First-principles data

TiN (100), bare, reaction [C4H9S]* + InCp → C5H5* + [C4H9S]In (InCp = (cyclopentadienyl)indium) at a full inhibitor layer of butanethiol (bound by BuSH → C4H9S* + ½ H2; 5.6 per nm²), 1.78 nm² slab cell, gas phase at 10 Pa; transition-state theory on optB88-vdW//r²SCAN+rVV10 (remark: not checked against measurements; from a constrained structure, not a true saddle; the reference layer relaxed to a lower form; with estimated vibrations); Arrhenius activation energy of the reaction from the adsorbed state (250 °C): 3.70 eV; log10 of the rate constant of the reaction from the adsorbed state in s⁻¹ (250 °C): -23.2; log10 of the reaction probability per collision (250 °C): -37.0
clean a-HfO2 surface, tricarbonyl(trimethylenemethane)ruthenium adsorbed on a full inhibitor layer of aniline (bound by aniline → C6H6N* + H*; 1.7 per nm²), supercell area of 1.19 nm²; transition-state theory on optB88-vdW//r²SCAN+rVV10 (remark: not checked against measurements; one patch of a glass that a learned potential made; with estimated vibrations); Arrhenius activation energy of molecular desorption (250 °C): 0.81 eV; log10 of the rate constant of molecular desorption in s⁻¹ (150 °C): 7.8; log10 of the rate constant of molecular desorption in s⁻¹ (250 °C): 9.7; log10 of the rate constant of molecular desorption in s⁻¹ (350 °C): 11.0
amorphous SiO2 with 4.1 OH per 100 Å² of surface, reaction C2F3O2* + H2 → CF3COOH + H* at a full inhibitor layer of CF3COOH (bound by CF3COOH + OH* → C2O2F3* + H2O; 3.4 per nm²), supercell area of 1.45 nm²; HSE06-D3(BJ)//r²SCAN+rVV10 (remark: r2SCAN+rVV10 missed its lab check on layers' densities and losses; one patch of a glass that a learned potential made; the slab has a lower form); activation barrier (from the adsorbed state): 1.87 eV; transition-state energy (relative to the separated reactants): 1.76 eV; reaction energy (from the separated reactants to the adsorbed products): 0.51 eV; reaction energy (from the separated reactants to the separated products): 0.84 eV; desorption energy of the gaseous product: 0.34 eV